Formula & Space group & System & Method & Result \\
\hline
RhCu2Al4 & R-3m & - & HSE06 & computed bandgap 0.00 eV \\
rock salt CaO & - & under biaxial strain of +1% in the (110) plane & PET-OMat-S+D3(BJ) (machine-learned potential) & strain-induced change in total energy 1.999 meV per atom; half-trace of the in-plane stress tensor (compression negative) 2.305 GPa \\